{"compound": "MnCoRh₂", "space_group": "P4/mmm", "method": "DFT-r2SCAN", "mean Bader charge (Mn) [e]": 0.82, "mean Bader charge (Co) [e]": 0.42, "mean Bader charge (Rh) [e]": -0.62}
{"compound": "Sr₆MgW₄O₁₈", "space_group": "P1", "method": "r2SCAN+U", "elastic constant (C24) [GPa]": -9.4, "elastic constant (C25) [GPa]": -3.6, "elastic constant (C26) [GPa]": 7.9, "elastic constant (C34) [GPa]": -3.8, "elastic constant (C35) [GPa]": -2.9, "elastic constant (C36) [GPa]": 6.1}